An O atom (bonded to 2 In and 1 Zn; 3.81 Å from the defect) at an O vacancy holding two H (charge +2; as one H on metal and a hydroxyl; the missing O was bonded to 2 In, 1 Ga and 1 Zn; nearest metals Ga at 1.9 Å, In at 2.2 Å, In at 2.6 Å, Zn at 2.6 Å and Zn at 3.5 Å) in low-density non-crystalline InGaZnO4 (mass density 4.75 g/cm³) was studied in r2SCAN meta-GGA (remark: not checked against measurements; a learned potential made the glass; without the cell's charged background, about 0.2 eV higher per unit of positive charge; with the core hole its sign may differ), where its O 1s binding energy shift without final-state effects, relative to the O average in the defect-free film equals 0.15 eV and its change in the atom's initial-state O 1s binding energy on introducing the defect equals 0.29 eV.
An O atom (bonded to 3 In and 1 Zn; 3.27 Å from the defect) at an O vacancy (charge +2; the missing O was bonded to 4 In; nearest metals In at 2.3 Å, In at 2.3 Å, In at 2.6 Å, In at 2.6 Å and In at 3.3 Å) in In-Ga-Zn oxide (amorphous, 4:2:3 metal atomic ratio) was studied in r2SCAN meta-GGA (remark: not checked against measurements; a learned potential made the glass; without the cell's charged background, about 0.2 eV higher per unit of positive charge; with the core hole its sign may differ), where its O 1s binding energy shift without final-state effects, relative to the O average in the defect-free film equals -0.14 eV and its change in the atom's initial-state O 1s binding energy on introducing the defect equals 0.13 eV.
Within r2SCAN meta-GGA, an O atom (bonded to 4 In; 2.88 Å from the defect) at an O vacancy (charge 0; the missing O was bonded to 2 In and 2 Zn; nearest metals Zn at 1.7 Å, In at 2.0 Å, In at 2.1 Å, Zn at 2.4 Å and In at 3.2 Å) in amorphous In-Ga-Zn oxide (In:Ga:Zn = 1:1:2) (remark: not checked against measurements; a learned potential made the glass; with the core hole its sign may differ) is found to have an O 1s binding energy shift without final-state effects, relative to the O average in the defect-free film of -0.34 eV and a change in the atom's initial-state O 1s binding energy on introducing the defect of -0.01 eV.
Within r2SCAN meta-GGA, an O atom (bonded to 2 In, 1 Ga and 1 Zn; 3.24 Å from the defect) at an O vacancy (charge +2; the missing O was bonded to 3 In and 1 Ga; nearest metals Ga at 2.1 Å, In at 2.5 Å, In at 2.5 Å, In at 2.6 Å and Zn at 2.8 Å) in amorphous In-Ga-Zn oxide (In:Ga:Zn = 4:1:1) (remark: not checked against measurements; a learned potential made the glass; without the cell's charged background, about 0.2 eV higher per unit of positive charge; with the core hole its sign may differ) is found to have an O 1s binding energy shift without final-state effects, relative to the O average in the defect-free film of 0.32 eV and a change in the atom's initial-state O 1s binding energy on introducing the defect of -0.05 eV.
Within r2SCAN meta-GGA, an O atom (bonded to 1 In, 1 Ga and 1 Zn; 3.43 Å from the defect) at an O vacancy holding one H (charge -1; as H on metal; the missing O was bonded to 2 In and 1 Ga; nearest metals Ga at 1.6 Å, In at 1.9 Å, In at 2.3 Å, In at 3.2 Å and Zn at 3.3 Å) in amorphous In-Ga-Zn oxide (In:Ga:Zn = 1:2:1) (remark: not checked against measurements; a learned potential made the glass; metals trap two of the electrons, and in HSE06 such forms are almost never as stable as charge +1; without the cell's charged background, about 0.2 eV higher per unit of positive charge; with the core hole its sign may differ) is found to have an O 1s binding energy shift without final-state effects, relative to the O average in the defect-free film of -0.01 eV and a change in the atom's initial-state O 1s binding energy on introducing the defect of -0.01 eV.
An O atom (bonded to 1 In, 1 Ga and 2 Zn; 2.92 Å from the defect) at an O vacancy holding one H (charge +1; as H on metal; the missing O was bonded to 2 In and 1 Zn; nearest metals In at 1.8 Å, Zn at 1.9 Å, In at 2.1 Å, In at 3.3 Å and Zn at 3.4 Å) in In-Ga-Zn oxide (amorphous, 3:1:1 metal atomic ratio) was studied in r2SCAN meta-GGA (remark: not checked against measurements; a learned potential made the glass; includes a lasting rearrangement of the glass; without the cell's charged background, about 0.2 eV higher per unit of positive charge; with the core hole its sign may differ), where its O 1s binding energy shift without final-state effects, relative to the O average in the defect-free film equals 0.11 eV and its change in the atom's initial-state O 1s binding energy on introducing the defect equals 0.10 eV.
Within r2SCAN meta-GGA, an O atom (bonded to 2 Ga and 1 Zn; 2.61 Å from the defect) at an O vacancy holding two H (charge +2; as one H on metal and a hydroxyl; the missing O was bonded to 1 In, 1 Ga and 2 Zn; nearest metals Ga at 1.7 Å, Zn at 2.1 Å, Zn at 2.3 Å, In at 2.8 Å and Ga at 3.5 Å) in amorphous In-Ga-Zn oxide (In:Ga:Zn = 1:3:2) (remark: not checked against measurements; a learned potential made the glass; without the cell's charged background, about 0.2 eV higher per unit of positive charge; with the core hole its sign may differ) is found to have an O 1s binding energy shift without final-state effects, relative to the O average in the defect-free film of 0.12 eV and a change in the atom's initial-state O 1s binding energy on introducing the defect of 0.35 eV.
An O atom (bonded to 3 In; 2.62 Å from the defect) at an O vacancy holding one H (charge -1; as H on metal; the missing O was bonded to 2 In, 1 Ga and 1 Zn; nearest metals In at 1.5 Å, In at 1.8 Å, In at 2.6 Å, In at 2.8 Å and Ga at 3.4 Å) in In-Ga-Zn oxide (amorphous, 2:3:1 metal atomic ratio) was studied in r2SCAN meta-GGA (remark: not checked against measurements; a learned potential made the glass; metals trap two of the electrons, and in HSE06 such forms are almost never as stable as charge +1; without the cell's charged background, about 0.2 eV higher per unit of positive charge; with the core hole its sign may differ), where its O 1s binding energy shift without final-state effects, relative to the O average in the defect-free film equals -0.54 eV and its change in the atom's initial-state O 1s binding energy on introducing the defect equals 0.20 eV.
An O atom (neighbours Zn at 2.00 Å (which has 4 O), Zn at 2.03 Å (4 O), Zn at 2.07 Å (4 O), In at 2.21 Å (6 O); 3.42 Å from the defect) at an O vacancy holding one H (charge +1; as H on metal; the missing O was bonded to 1 In and 3 Zn; nearest metals Zn at 1.9 Å, In at 1.9 Å, Zn at 2.1 Å, Zn at 2.6 Å and Zn at 3.3 Å) in amorphous In-Zn oxide (In:Zn = 1:1) was studied in r2SCAN meta-GGA (remark: not checked against measurements; a learned potential made the glass; without the cell's charged background, about 0.2 eV higher per unit of positive charge; with the core hole its sign may differ), where its O 1s binding energy shift without final-state effects, relative to the O average in the defect-free film equals 0.21 eV and its change in the atom's initial-state O 1s binding energy on introducing the defect equals 0.73 eV.
Within r2SCAN meta-GGA, an O atom (bonded to 2 In and 2 Zn; 3.02 Å from the defect) at an O vacancy (charge 0; the missing O was bonded to 2 In and 2 Zn; nearest metals In at 1.7 Å, Zn at 2.3 Å, In at 2.5 Å, Zn at 2.6 Å and Zn at 3.1 Å) in amorphous In-Zn oxide (In:Zn = 1:3) (remark: not checked against measurements; a learned potential made the glass; it may ionize in a larger cell; includes a lasting rearrangement of the glass; with the core hole its sign may differ) is found to have an O 1s binding energy shift without final-state effects, relative to the O average in the defect-free film of 0.23 eV and a change in the atom's initial-state O 1s binding energy on introducing the defect of -0.06 eV.
Within r2SCAN meta-GGA, an O atom (bonded to 1 Ga and 2 Zn; 3.77 Å from the defect) at interstitial H (charge +1; as a hydroxyl; nearest metals Ga at 2.5 Å, Zn at 2.5 Å, Zn at 2.6 Å, Zn at 2.7 Å and In at 2.8 Å) in In-Ga-Zn oxide (amorphous, 1:1:4 metal atomic ratio) (remark: not checked against measurements; a learned potential made the glass; without the cell's charged background, about 0.2 eV higher per unit of positive charge; with the core hole its sign may differ) is found to have an O 1s binding energy shift without final-state effects, relative to the O average in the defect-free film of 0.11 eV and a change in the atom's initial-state O 1s binding energy on introducing the defect of -0.13 eV.
Within r2SCAN meta-GGA, an O atom (bonded to 4 In; 3.02 Å from the defect) at an O vacancy (charge 0; the missing O was bonded to 3 In; nearest metals In at 1.7 Å, In at 2.0 Å, In at 2.1 Å, In at 3.7 Å and In at 3.7 Å) in amorphous In-Ga mixed oxide with a molar In-to-Ga ratio of 3:1 (remark: not checked against measurements; a learned potential made the glass; the structure isn't a minimum in HSE06; it may ionize in a larger cell; with the core hole its sign may differ) is found to have an O 1s binding energy shift without final-state effects, relative to the O average in the defect-free film of 0.25 eV and a change in the atom's initial-state O 1s binding energy on introducing the defect of 0.13 eV.
Within r2SCAN meta-GGA, an O atom (bonded to 1 In and 3 Zn; 3.85 Å from the defect) at interstitial H (charge +1; as a hydroxyl; nearest metals Zn at 2.4 Å, Zn at 2.5 Å, In at 2.5 Å, Zn at 2.5 Å and Ga at 2.6 Å) in In-Ga-Zn oxide (amorphous, 5:1:6 metal atomic ratio) (remark: not checked against measurements; a learned potential made the glass; without the cell's charged background, about 0.2 eV higher per unit of positive charge; with the core hole its sign may differ) is found to have an O 1s binding energy shift without final-state effects, relative to the O average in the defect-free film of 0.40 eV and a change in the atom's initial-state O 1s binding energy on introducing the defect of 0.29 eV.
Within r2SCAN meta-GGA, an O atom (bonded to 2 In, 1 Ga and 1 Zn; 3.81 Å from the defect) at interstitial H (charge -1; as H on metal; nearest metals In at 1.8 Å, Ga at 2.6 Å, Zn at 2.7 Å, Zn at 2.7 Å and In at 2.7 Å) in In-Ga-Zn oxide (amorphous, 2:1:1 metal atomic ratio) (remark: not checked against measurements; a learned potential made the glass; usually not the lowest form at this charge; includes a lasting rearrangement of the glass; without the cell's charged background, about 0.2 eV higher per unit of positive charge; with the core hole its sign may differ) is found to have an O 1s binding energy shift without final-state effects, relative to the O average in the defect-free film of 0.06 eV and a change in the atom's initial-state O 1s binding energy on introducing the defect of -0.11 eV.
Within r2SCAN meta-GGA, an O atom (bonded to 1 In, 2 Ga and 2 Zn; to 1 In, 2 Ga and 1 Zn without the defect; 3.44 Å from the defect) at an O vacancy holding one H (charge -1; as H on metal; the missing O was bonded to 3 In and 1 Zn; nearest metals In at 1.7 Å, In at 2.1 Å, In at 2.5 Å, In at 2.7 Å and Zn at 3.7 Å) in In-Ga-Zn oxide (amorphous, 3:1:2 metal atomic ratio) (remark: not checked against measurements; a learned potential made the glass; it may ionize in a larger cell; metals trap two of the electrons, and in HSE06 such forms are almost never as stable as charge +1; without the cell's charged background, about 0.2 eV higher per unit of positive charge; with the core hole its sign may differ) is found to have an O 1s binding energy shift without final-state effects, relative to the O average in the defect-free film of -0.17 eV and a change in the atom's initial-state O 1s binding energy on introducing the defect of 0.00 eV.
Within r2SCAN meta-GGA, an O atom (bonded to 4 In; 3.35 Å from the defect) (the lower in shift of 2 such) at an O vacancy holding one H (charge -1; as H on metal; the missing O was bonded to 3 In; nearest metals In at 1.9 Å, In at 2.0 Å, In at 2.4 Å, In at 2.7 Å and Zn at 4.0 Å) in amorphous In-Zn mixed oxide with a molar In-to-Zn ratio of 5:1 (remark: not checked against measurements; a learned potential made the glass; the structure isn't a minimum in HSE06; it may ionize in a larger cell; metals trap two of the electrons, and in HSE06 such forms are almost never as stable as charge +1; without the cell's charged background, about 0.2 eV higher per unit of positive charge; with the core hole its sign may differ) is found to have an O 1s binding energy shift without final-state effects, relative to the O average in the defect-free film of 0.22 eV and a change in the atom's initial-state O 1s binding energy on introducing the defect of 0.10 eV.
Within r2SCAN meta-GGA, an O atom (bonded to 4 Zn; 3.67 Å from the defect) at an O vacancy holding one H (charge +1; as H on metal; the missing O was bonded to 1 Ga and 3 Zn; nearest metals Zn at 1.8 Å, Zn at 1.9 Å, Zn at 2.3 Å, Ga at 2.8 Å and Zn at 3.3 Å) in amorphous In-Ga-Zn oxide (In:Ga:Zn = 1:3:6) (remark: not checked against measurements; a learned potential made the glass; without the cell's charged background, about 0.2 eV higher per unit of positive charge; with the core hole its sign may differ) is found to have an O 1s binding energy shift without final-state effects, relative to the O average in the defect-free film of -0.15 eV and a change in the atom's initial-state O 1s binding energy on introducing the defect of 0.06 eV.